Fe3MnCs4O8 (P21/m) by HSE06 => largest site-resolved magnetic moment 3.72 μ_B, saturation magnetic polarisation J_s 0.00 T, energy by which FM order is favored over the best competing order -230 meV per magnetic atom
Ni3Ca6NaO12 (C2) by r2SCAN+U => largest site-resolved magnetic moment 1.07 μ_B, saturation magnetic polarisation J_s 0.05 T
bismuth iron oxide (BiFeO3) (Pc) by r2SCAN+U => largest site-resolved magnetic moment 3.84 μ_B, saturation magnetic polarisation J_s 0.00 T, energy by which FM order is favored over the best competing order -20.4 meV per magnetic atom; vs measured: BiFeO3 (R3c): ordered moment = 3.8 μB (for Fe, approximate), saturation magnetisation = 0.0013 T (298 K, approximate, epitaxial film of an antiferromagnet)
Os2RaO6 (P-1) by r2SCAN => largest site-resolved magnetic moment 0.95 μ_B, saturation magnetic polarisation J_s 0.00 T